{"compound": "Ge", "system": "substitutional lithium (LiGe), -3 charge state, Li relaxes to an interstitial-like position next to the vacated site", "method": "r2SCAN", "remark": "rough, as its electronic state depends on the k-points", "distance from Li to Ge (the 2 nearest Ge among the neighbors of Li and of its starting site) [Å]": 2.49, "distance from Li to Ge (the 3rd nearest Ge among the neighbors of Li and of its starting site) [Å]": 2.51, "distance from Li to Ge (the 4th to 6th nearest Ge among the neighbors of Li and of its starting site) [Å]": 2.64, "distance from Li to Ge (the 7th nearest Ge among the neighbors of Li and of its starting site) [Å]": 3.01, "distance from Li to Ge (the 8th to 9th nearest Ge among the neighbors of Li and of its starting site) [Å]": 3.04, "distance from Li to Ge (the 10th nearest Ge among the neighbors of Li and of its starting site) [Å]": 4.01}